Simulation summary

Within HSE06, tetragonal K3OBr (100) (P4/mbm) (10.9 Å slab) is found to have a calculated minimum direct band gap of 1.563 eV.
Within HSE06, tetragonal ZrGeO4 (110) (I41/amd) (7.1 Å slab) is found to have a calculated minimum direct band gap of 5.260 eV.